{"formula": "AcZn2VN4", "sg": "I-42m", "case": "point defect Zn(N)⁰, 32-site supercell", "xc": "r2SCAN", "cell spin magnetic moment [Bohr magnetons]": 1, "highest spin magnetic moment among all atomic sites [Bohr magnetons]": 0.554}
{"formula": "RbIrPoO6", "sg": "P312", "case": "neutral Po interstitial, 27-atom cell", "xc": "PBEsol", "cell spin magnetic moment [Bohr magnetons]": 2, "highest spin magnetic moment among all atomic sites [Bohr magnetons]": 0.316}
{"formula": "rock salt NpN", "case": "point defect V(Np)⁰, 32-site supercell", "xc": "HSE06", "remark": "doubtful", "cell spin magnetic moment [Bohr magnetons]": 50.61}
{"formula": "Ge3N4", "sg": "I41/amd", "case": "Fe substituting for Ge (4-fold site), 1 in 12", "xc": "r2SCAN", "cell spin magnetic moment [Bohr magnetons]": 4, "highest spin magnetic moment among all atomic sites [Bohr magnetons]": 3.510}
{"formula": "scheelite HfGeO4", "case": "point defect Re(Hf), substitution level 1/10", "xc": "r2SCAN+rVV10", "cell spin magnetic moment [Bohr magnetons]": 1, "highest spin magnetic moment among all atomic sites [Bohr magnetons]": 0.625}
{"formula": "Cd4Zn2S3Te3", "sg": "P3m1", "case": "Ga substituting for Cd (site 2 of 4), 1 in 12", "xc": "MS0", "remark": "doubtful: the moment doesn't fit the electron count, so bands are partly filled on this k-mesh", "cell spin magnetic moment [Bohr magnetons]": 0.778, "highest spin magnetic moment among all atomic sites [Bohr magnetons]": 0.210}
{"formula": "KCrS2", "sg": "R3m", "case": "Pb substituting for Cr, 1 in 7", "xc": "PBEsol", "cell spin magnetic moment [Bohr magnetons]": 17, "highest spin magnetic moment among all atomic sites [Bohr magnetons]": 2.771}
{"formula": "Ca2BiSbO6", "sg": "R-3", "case": "point defect Sn(Sb), substitution level 1/4", "xc": "optB88-vdW", "remark": "doubtful", "cell spin magnetic moment [Bohr magnetons]": 0.403, "highest spin magnetic moment among all atomic sites [Bohr magnetons]": 0.025}